Calculated properties

[r²SCAN+rVV10] Ag₃ScCl₆ in R3̄, no. 148: volume per atom = 23.1 Å^3/atom
[r2SCAN meta-GGA] Co₃Rh₄Cd in P4/mmm, no. 123: volume per atom = 13.9 Å^3/atom
[DFT (PBE)] CrNbN2 in P-6m2, no spin: volume per atom = 9.6 Å^3/atom
[DFT (PBE)] Mg₃RuP₂ in Pn3̄m, no. 224: volume per atom = 17.4 Å^3/atom